We ran r2SCAN+rVV10 on the (110) surface of AgCuGaBS4 (Pc) (remark: may be polar) and found that its specific surface energy is 0.64 J m⁻².
We ran r2SCAN on SrGe4O9 (P321) and found that its elongation of the equilibrium crystal shape is 1, its flatness of the minimum-surface-energy crystal shape is 1.39, its largest {hkl} Wulff area fraction is 83 %, its area-averaged γ of the equilibrium crystal shape (ECS) is 0.91 J m⁻², its formation energy of a 5 nm nanoparticle is -1.979 eV/atom and its sphericity (Wulff construction) is 0.90.